{"formula": "TaRuRhCu", "sg": "Pmmm, #47", "xc": "HSE06", "mean density of states in a window of roughly ±0.2 eV centred on EF [states/eV per atom]": 0.579, "average vF [10⁵ m/s]": 4.013}
{"formula": "CdCu₆In", "sg": "P6̄m2, #187", "xc": "r2SCAN-L", "remark": "doubtful", "mean density of states in a window of roughly ±0.2 eV centred on EF [states/eV per atom]": 0.333}
{"formula": "TiNbC", "sg": "R3̄m, #166", "xc": "HSE06", "mean density of states in a window of roughly ±0.2 eV centred on EF [states/eV per atom]": 0.422}
{"formula": "BaLaPt₂Zn₂", "sg": "P3̄m1, #164", "xc": "PBEsol+SOC", "remark": "doubtful", "mean density of states in a window of roughly ±0.2 eV centred on EF [states/eV per atom]": 0.555}
{"formula": "SrCaLi", "sg": "P4/nmm, #129", "xc": "AM05", "remark": "doubtful", "mean density of states in a window of roughly ±0.2 eV centred on EF [states/eV per atom]": 1.054}
{"formula": "HfAg₅", "sg": "P4/mmm, #123", "case": "(001) biaxial strain, ε = +2%", "xc": "HSE06", "mean density of states in a window of roughly ±0.2 eV centred on EF [states/eV per atom]": 0.512, "mean in-plane stress (negative in compression) [GPa]": 1.321}
{"formula": "CaPdAgSi2", "sg": "I-4m2", "xc": "PBEsol", "mean density of states in a window of roughly ±0.2 eV centred on EF [states/eV per atom]": 0.432, "Hill shear modulus [GPa]": 45.09, "Hill-averaged Young's modulus [GPa]": 118.4, "elastic stiffness coefficient c11 [GPa]": 162.9, "elastic stiffness coefficient c12 [GPa]": 53.63, "elastic stiffness coefficient c13 [GPa]": 87.68}
{"formula": "Ba2NiSi3", "sg": "Pmm2", "xc": "HSE06", "mean density of states in a window of roughly ±0.2 eV centred on EF [states/eV per atom]": 0.343, "Hill shear modulus [GPa]": 39.35, "Hill-averaged Young's modulus [GPa]": 97.44, "Hill-averaged Poisson ratio": 0.238, "longitudinal wave velocity of the polycrystalline aggregate [km s⁻¹]": 4.920, "transverse wave speed cT in a polycrystalline solid [km s⁻¹]": 2.884}
{"formula": "La₄IrZn₃", "sg": "P4/mmm, #123", "xc": "rev-vdW-DF2", "mean density of states in a window of roughly ±0.2 eV centred on EF [states/eV per atom]": 0.834}
{"formula": "CuIr₃", "sg": "Cmmm, #65", "case": "uniaxial [100] strain of +1.2%", "xc": "HSE06", "mean density of states in a window of roughly ±0.2 eV centred on EF [states/eV per atom]": 1.016, "average vF [10⁵ m/s]": 4.270, "energy difference ΔE with respect to the unstrained lattice [meV/atom]": 2.045, "tension-positive uniaxial stress [GPa]": 3.810}
{"formula": "Ti4NiGaC2", "sg": "P-6m2", "xc": "HSE12s", "mean density of states in a window of roughly ±0.2 eV centred on EF [states/eV per atom]": 0.305}
{"formula": "Ta2CB", "sg": "P-6m2", "xc": "r²SCAN", "mean density of states in a window of roughly ±0.2 eV centred on EF [states/eV per atom]": 0.258, "average vF [10⁵ m/s]": 6.095, "ħω_p (directional average) [eV]": 4.482, "Drude ħω_p (ab-plane component) [eV]": 3.185, "c-axis Drude plasma frequency [eV]": 6.322, "directionally averaged resistivity–mean free path product [10⁻¹⁶ Ω m²]": 17.69}
{"formula": "Zr₂Pd₃Ag", "sg": "P4mm, #99", "xc": "r²SCAN", "mean density of states in a window of roughly ±0.2 eV centred on EF [states/eV per atom]": 0.339, "ħω_p (directional average) [eV]": 4.085, "Drude ħω_p (ab-plane component) [eV]": 4.358, "c-axis Drude plasma frequency [eV]": 3.476, "directionally averaged resistivity–mean free path product [10⁻¹⁶ Ω m²]": 18.52, "basal-plane ρλ [10⁻¹⁶ Ω m²]": 16.04}
{"formula": "CoAgTe₄", "sg": "P2/m, #10", "case": "at 1 GPa", "xc": "BLYP", "mean density of states in a window of roughly ±0.2 eV centred on EF [states/eV per atom]": 0.600}
{"formula": "RhCu₂Al₃", "sg": "P4/mmm, #123", "xc": "PBEsol", "mean density of states in a window of roughly ±0.2 eV centred on EF [states/eV per atom]": 0.349, "elastic stiffness coefficient c11 [GPa]": 157.1, "elastic stiffness coefficient c12 [GPa]": 160.8, "elastic stiffness coefficient c13 [GPa]": 132.1, "elastic stiffness coefficient c33 [GPa]": 208.8, "elastic stiffness coefficient c44 [GPa]": 101.0}
{"formula": "Ti2TaAl5", "sg": "Pmm2", "xc": "MS-B86bl", "mean density of states in a window of roughly ±0.2 eV centred on EF [states/eV per atom]": 0.452}
{"formula": "FeCo2Pb", "sg": "Fm-3m", "xc": "r²SCAN", "mean density of states in a window of roughly ±0.2 eV centred on EF [states/eV per atom]": 0.168, "average vF [10⁵ m/s]": 9.541, "spin polarization ratio near the Fermi energy [%]": 80.69, "largest single-site spin moment (m_max) [μ_B]": 3.201}
{"formula": "Ta₂Rh", "sg": "I4/mcm, #140", "case": "fixed Ta₂Co cell", "xc": "r²SCAN", "mean density of states in a window of roughly ±0.2 eV centred on EF [states/eV per atom]": 0.565, "ħω_p (directional average) [eV]": 3.537, "Drude ħω_p (ab-plane component) [eV]": 3.418, "c-axis Drude plasma frequency [eV]": 3.766, "directionally averaged resistivity–mean free path product [10⁻¹⁶ Ω m²]": 14.79, "basal-plane ρλ [10⁻¹⁶ Ω m²]": 15.61}
{"formula": "SrMg₄Sc", "sg": "F4̄3m, #216", "case": "uniaxial [110] strain of +0.8%", "xc": "BEEF-vdW", "mean density of states in a window of roughly ±0.2 eV centred on EF [states/eV per atom]": 0.867, "energy difference ΔE with respect to the unstrained lattice [meV/atom]": 0.294, "tension-positive uniaxial stress [GPa]": 0.424}
{"formula": "TiNb2Mo", "sg": "Fm-3m", "xc": "HSE06", "mean density of states in a window of roughly ±0.2 eV centred on EF [states/eV per atom]": 1.224, "average vF [10⁵ m/s]": 5.604}
{"formula": "AlYPd2", "sg": "P4/mmm", "case": "on the lattice of MgYPd2", "xc": "PBEsol", "mean density of states in a window of roughly ±0.2 eV centred on EF [states/eV per atom]": 0.489, "average vF [10⁵ m/s]": 6.282, "ħω_p (directional average) [eV]": 5.792, "Drude ħω_p (ab-plane component) [eV]": 5.927, "c-axis Drude plasma frequency [eV]": 5.510, "directionally averaged resistivity–mean free path product [10⁻¹⁶ Ω m²]": 10.07}
{"formula": "V3Mo2", "sg": "I4/mmm", "xc": "r2SCAN+D3(BJ)", "mean density of states in a window of roughly ±0.2 eV centred on EF [states/eV per atom]": 0.957}
{"formula": "Ba2Au4ZnGaIn2", "sg": "C222", "case": "+1% biaxial strain in the (001) plane", "xc": "r2SCAN+SOC", "mean density of states in a window of roughly ±0.2 eV centred on EF [states/eV per atom]": 0.520, "energy difference ΔE with respect to the unstrained lattice [meV/atom]": 0.831, "mean in-plane stress (negative in compression) [GPa]": 0.532}
{"formula": "Li₅Cu", "sg": "P4/mmm, #123", "xc": "HSE06", "mean density of states in a window of roughly ±0.2 eV centred on EF [states/eV per atom]": 0.373}
{"formula": "Zr3NiO", "sg": "Cmcm", "case": "+1.5% biaxial strain in the (010) plane, other dimensions held", "xc": "r2SCAN+rVV10", "mean density of states in a window of roughly ±0.2 eV centred on EF [states/eV per atom]": 0.664, "energy difference ΔE with respect to the unstrained lattice [meV/atom]": 8.567, "mean in-plane stress (negative in compression) [GPa]": 5.498}
{"formula": "Sc6Sn2C", "sg": "Fm-3m", "xc": "HSE12", "mean density of states in a window of roughly ±0.2 eV centred on EF [states/eV per atom]": 0.783}
{"formula": "Mg₂Nb₂Zr", "sg": "I4/mmm, #139", "xc": "vdW-DF3-opt1", "mean density of states in a window of roughly ±0.2 eV centred on EF [states/eV per atom]": 0.898}
{"formula": "Ag₃TiAl₄", "sg": "P4/mmm, #123", "xc": "optB86b-vdW", "mean density of states in a window of roughly ±0.2 eV centred on EF [states/eV per atom]": 0.437}
{"formula": "CoPt7Ge2", "sg": "Cm", "xc": "PBEsol", "remark": "doubtful", "mean density of states in a window of roughly ±0.2 eV centred on EF [states/eV per atom]": 0.770}
{"formula": "Bi4Se2S", "sg": "R-3m", "case": "at 3 GPa", "xc": "LDA", "mean density of states in a window of roughly ±0.2 eV centred on EF [states/eV per atom]": 0.080}
{"formula": "CrSeTe", "sg": "P3m1, #156", "xc": "HSE06", "mean density of states in a window of roughly ±0.2 eV centred on EF [states/eV per atom]": 0.348, "spin polarization ratio near the Fermi energy [%]": 20.39, "largest single-site spin moment (m_max) [μ_B]": 3.136}
{"formula": "Sr2N2H", "sg": "C2/c", "xc": "AM05", "mean density of states in a window of roughly ±0.2 eV centred on EF [states/eV per atom]": 0.381}